Calculated properties

Q: What does LDA give for monoclinic SnGe2O6 (C2, monoclinic) (remark: doubtful: it relaxed to a cell whose proportions differ from the given one's by over 8%)?
A: The lowest q = 0 optical phonon frequency ν_opt (minus sign if imaginary) is 117.3 1/cm.

Q: What does PBE give for tetragonal RuNiGe2 (P4/mmm, tetragonal) (under biaxial strain of +1.5% in the (001) plane)?
A: The lowest q = 0 optical phonon frequency ν_opt (minus sign if imaginary) is 93.25 1/cm.

Task: estimate the vdW-DF-C09 result for tetragonal Na4AsBr (I4/mmm, tetragonal) (under biaxial strain of -2% in the (001) plane).
Answer: lowest q = 0 optical phonon frequency ν_opt (minus sign if imaginary) 40.84 1/cm

Q: What does PBEsol give for RhCu3 (Cmmm) (+1.5% biaxial strain in the (001) plane)?
A: The lowest q = 0 optical phonon frequency ν_opt (minus sign if imaginary) is 87.19 1/cm.

Task: estimate the PBE+D3(BJ) result for tetragonal LiInO2 (lithium indate) (P4/nmm, tetragonal) (under biaxial strain of -1.5% in the (001) plane).
Answer: lowest q = 0 optical phonon frequency ν_opt (minus sign if imaginary) 61.87 1/cm

Task: estimate the PBEsol result for marcasite-type ruthenium diarsenide (Pnnm, orthorhombic) (under biaxial strain of +0.8% in the (001) plane).
Answer: lowest q = 0 optical phonon frequency ν_opt (minus sign if imaginary) 127.6 1/cm

Task: estimate the SevenNet-l3i5 (machine-learned potential) result for Mg2ZrTiO6 (P4/mmm).
Answer: lowest q = 0 optical phonon frequency ν_opt (minus sign if imaginary) -307.0 1/cm

Q: What does MACE-MPA-0 (machine-learned potential) give for C3Si2 (R3m)?
A: The lowest q = 0 optical phonon frequency ν_opt (minus sign if imaginary) is 140.4 1/cm.

Task: estimate the PET-OMat-S (machine-learned potential) result for tetragonal NaSr2SiI (P4mm, tetragonal) (-1% [001] uniaxial strain).
Answer: lowest q = 0 optical phonon frequency ν_opt (minus sign if imaginary) 40.82 1/cm

Task: estimate the PBE result for tetragonal RbZn2AsS (I-4m2, tetragonal).
Answer: lowest q = 0 optical phonon frequency ν_opt (minus sign if imaginary) 34.76 1/cm

Q: What does SevenNet-0 (machine-learned potential) give for hexagonal diamond Si (P63/mmc) (+2.4% biaxial strain in the (0001) plane)?
A: The lowest q = 0 optical phonon frequency ν_opt (minus sign if imaginary) is 137.5 1/cm.

Q: What does PET-OMat-S (machine-learned potential) give for monoclinic ordered W0.375Mo0.625N (C2/m, monoclinic)?
A: The lowest q = 0 optical phonon frequency ν_opt (minus sign if imaginary) is 88.41 1/cm.

Q: What does PET-OMat-S (machine-learned potential) give for InN (indium(III) nitride) (under biaxial strain of +1.2% in the (0001) plane)?
A: The lowest q = 0 optical phonon frequency ν_opt (minus sign if imaginary) is 90.15 1/cm.

Task: estimate the r2SCAN result for cubic WSe3 (tungsten triselenide) (Pm-3m, cubic).
Answer: lowest q = 0 optical phonon frequency ν_opt (minus sign if imaginary) -61.04 1/cm

Q: What does SevenNet-0 (machine-learned potential) give for orthorhombic TiWSi4 (Amm2, orthorhombic)?
A: The lowest q = 0 optical phonon frequency ν_opt (minus sign if imaginary) is 112.6 1/cm.

Q: What does rigid-ion Morse (force field) give for orthorhombic ordered Sn0.5Si0.5O2 (Imm2, orthorhombic)?
A: The lowest q = 0 optical phonon frequency ν_opt (minus sign if imaginary) is 29.54 1/cm.

Task: estimate the PET-OMat-S (machine-learned potential) result for rhombohedral Co2Ni2Al3 (R-3m, rhombohedral).
Answer: lowest q = 0 optical phonon frequency ν_opt (minus sign if imaginary) 69.34 1/cm

Task: estimate the PBEsol result for monoclinic BaSrTi2O6 (BST 50/50) (Cm, monoclinic).
Answer: lowest q = 0 optical phonon frequency ν_opt (minus sign if imaginary) 95.01 1/cm

Task: estimate the MACE-MPA-0 (machine-learned potential) result for cubic ordered Sn0.375Si0.625 (P-43m, cubic) (+2.4% [111] uniaxial strain).
Answer: lowest q = 0 optical phonon frequency ν_opt (minus sign if imaginary) 79.36 1/cm

Task: estimate the PBE result for SrO2 (I4/mmm) (on the lattice of SrN2).
Answer: lowest q = 0 optical phonon frequency ν_opt (minus sign if imaginary) -219.2 1/cm

Task: estimate the MACE-MPA-0 (machine-learned potential) result for trigonal CdZn5S3Se3 (P3m1, trigonal).
Answer: lowest q = 0 optical phonon frequency ν_opt (minus sign if imaginary) 30.74 1/cm

Task: estimate the r2SCAN result for TaC (P63/mmc).
Answer: lowest q = 0 optical phonon frequency ν_opt (minus sign if imaginary) 175.1 1/cm

Task: estimate the MACE-MPA-0 (machine-learned potential) result for rhombohedral ScBPAs (R3m, rhombohedral).
Answer: lowest q = 0 optical phonon frequency ν_opt (minus sign if imaginary) 71.38 1/cm

Task: estimate the PBEsol result for rhombohedral Mg2SnSiO6 (R3, rhombohedral).
Answer: lowest q = 0 optical phonon frequency ν_opt (minus sign if imaginary) 195.4 1/cm

Q: What does LDA give for cubic argentous oxide?
A: The lowest q = 0 optical phonon frequency ν_opt (minus sign if imaginary) is 32.09 1/cm.

Q: What does PET-MAD-S 1.6 (machine-learned potential) give for tetragonal Zr2Ag (I4/mmm, tetragonal)?
A: The lowest q = 0 optical phonon frequency ν_opt (minus sign if imaginary) is 120.1 1/cm.

Task: estimate the MACE-MPA-0 (machine-learned potential) result for monoclinic Nb3MoSi4 (Pm, monoclinic).
Answer: lowest q = 0 optical phonon frequency ν_opt (minus sign if imaginary) 83.15 1/cm

Q: What does PET-OMat-S (machine-learned potential) give for hexagonal Ni2Cu3Ag3 (P-6m2, hexagonal)?
A: The lowest q = 0 optical phonon frequency ν_opt (minus sign if imaginary) is -54.32 1/cm.

Task: estimate the LDA result for cubic NiSi2 (nickel disilicide) (Fm-3m, cubic) (under biaxial strain of +0.75% in the (001) plane).
Answer: lowest q = 0 optical phonon frequency ν_opt (minus sign if imaginary) 309.9 1/cm

Q: What does MEAM (force field) give for hcp cobalt metal (+1.6% (0001) biaxial strain, out-of-plane dimension fixed)?
A: The lowest q = 0 optical phonon frequency ν_opt (minus sign if imaginary) is 156.0 1/cm.

Q: What does Stillinger-Weber (force field) give for hexagonal cadmium(II) telluride (P6_3mc, hexagonal)?
A: The lowest q = 0 optical phonon frequency ν_opt (minus sign if imaginary) is 53.31 1/cm.

Q: What does SevenNet-l3i5 (machine-learned potential) give for tetragonal Mg3Cu2O5 (I4/mmm, tetragonal)?
A: The lowest q = 0 optical phonon frequency ν_opt (minus sign if imaginary) is 82.94 1/cm.